First-principles data

formula, space group, system, measured, method, remark, result
rhombohedral LuZnPO, No. 166, for T = 600 K, -, r²SCAN, -, median phonon mean free path for heat conduction 20 nm; median speed of heat-carrying phonons 2.4 km s⁻¹; median relaxation time of heat-carrying phonons 8.2 ps
tetragonal KAuO, No. 139, -, -, r²SCAN, -, constant-volume specific heat capacity at 298 K 0.262 J/g·K
monoclinic Pb₆Se₅, No. 12, holes, -, HSE06 + SOC, -, "S (600 K, doping 1e+18 cm⁻³) -14 μV/K; S (600 K, doping 1e+19 cm⁻³) -13 μV/K; S (600 K, doping 1e+20 cm⁻³) -1 μV/K; S (600 K, doping 1e+21 cm⁻³) 40 μV/K"
monoclinic SrBOF₃, No. 14, for T = 300 K, -, r²SCAN, -, median phonon mean free path for heat conduction 3.4 nm; median speed of heat-carrying phonons 2.2 km s⁻¹; median relaxation time of heat-carrying phonons 1.6 ps
tetragonal AgCd₂GaSe₄, No. 121, -, -, r2SCAN and r2SCAN+rVV10, signs depend on the cell's orientation, purely electronic Pockels coefficient r41 2.76 pm/V; purely electronic Pockels coefficient r63 2.72 pm/V
delta-tungsten monocarbide, -, -, -, r2SCAN + SOC, "The undoped crystal's own electrons and holes change the coefficient by 10 μV/K or more up to 10²¹ per cm³ at 300 K, up to 10²¹ at 600 K and up to 10²¹ at 900 K, and the second set's often at heavier doping and lower temperature too. Those values hang on the overlap, and on giving electrons and holes the same relaxation time. r2SCAN can close a real gap. HSE06 gives these bands no gap", 300 K thermoelectric power (TEP) without doping 12 μV/K; 600 K thermoelectric power (TEP) without doping 22 μV/K; 900 K thermoelectric power (TEP) without doping 30 μV/K
BaSr5Te6, C2/m, -, -, r2SCAN and r2SCAN+rVV10, -, ε(0) 10.4
wurtzite manganese monoselenide, -, -, "MnSe (α, Fm-3m): static permittivity = 22.6 (infrared reflectivity dispersion analysis)", r2SCAN and HSE06, -, ε(0) 7.8